Computed values

LDA predicts that hexagonal N2 Rb2 Te1 Zn3 [P6/mmm] has a density of 4.227 g/cm³, a mean distance to the nearest neighbour of 2.337 Å, a lattice constant a of 6.199 Å, a lattice constant c of 6.169 Å and a mean distance from the Rb site to its 14 nearest neighbours of 3.503 Å.

CHGNet 0.3.0 (machine-learned potential) gives tetragonal Ge1 O8 Si1 Zr2 [I-4] (-2% equibiaxial strain in (001)) a volume of 10.3 Å³/atom.

MS2 predicts that hexagonal Hf1 N2 Ru1 [P-6m2] (keeping the HfZrN2 lattice) (remark: doubtful) has a mean Fermi velocity of 2.427 10⁵ m/s.

SevenNet-0 (machine-learned potential) gives monoclinic Li2 Nb1 O6 Ta1 [C2] a lowest optical phonon at the zone centre (negative if imaginary) of 26.14 cm⁻¹.

SevenNet-l3i5 (machine-learned potential) predicts that rocksalt YN (remark: without LO-TO splitting) has a highest zone-center phonon frequency of 229 cm-1.

PBE+D3(BJ) gives trigonal Hf1 Re1 S2 Se2 [P3m1] (-1.5% equibiaxial strain in (0001)) a strain normal to the (0001) plane of 0.251 %.

LDA predicts that monoclinic Fe7 Mn1 [P2/m] has a calculated band gap of 0.00 eV.

revPBE gives α-cristobalite SiO2 [P41212] (remark: doubtful: it includes the strain energy of another functional's geometry) an energy relative to the Ima2 structure of -12.48 meV/atom.

PBE predicts that tetragonal Cd1 S2 Te2 Zn3 [P-4m2] has a calculated smallest direct gap of 0.772 eV.

HSE06 gives cubic Cu2 Se1 [Pn-3m] a calculated band gap of 2.52 eV. Experimentally, Cu2 Se1 (phase not stated) has a band gap of 1.2 eV.

PBEsol gives orthorhombic Pt1 Si4 Ti1 [Amm2] a volume of 14.1 Å³/atom.

PBE predicts that rhombohedral Ge3 Ru4 Si1 [R3] (+2% equibiaxial strain in (11-20)) has an energy relative to the unstrained cell of 11.15 meV/atom and a mean in-plane stress, positive in tension of 6.380 GPa.